Calculated properties

With r2SCAN, we obtain for Ti-for-Hf substitution in a monoclinic HfO₂(010) stack with TiN(001) electrodes on both sides and 3.7 extra O per nm² (6-fold O-coordinated site in m-HfO₂, 3.2 Å from the electrode's outermost plane at interface 1, 9.4×10¹³ cm⁻²) (remark: one site in one model; not checked against measurements) a formation energy at the electrode's Fermi level (against hcp Ti and hcp Hf) of 1.29 eV.